DFT results

At the PET-MAD-S 1.6+D3(BJ) (machine-learned potential) level, half-Heusler TiPtGe shows a formation energy from the elements of -0.97 eV atom⁻¹. At the PBEsol level, a N-for-O substitution (N_O) (site 2 of 2) in LiO in P-62m (1/18 substitution) shows a net magnetic moment of the simulation cell (spin only) of 1 μ_B and a maximum atom-resolved spin moment of 0.403 μ_B. At the PBE level, a neutral S-on-In antisite (S_In) in shandite Co3InSnS2 (28-atom supercell) (remark: doubtful: the moment doesn't fit the electron count, so bands are partly filled on this k-mesh) shows a net magnetic moment of the simulation cell (spin only) of 2.104 μ_B and a maximum atom-resolved spin moment of 0.188 μ_B. According to PBEsol, a (10-10)-oriented film of TaN (about 8 Å thick, with niobium in place of the outermost tantalum) has a work function Φ of 4.08 eV.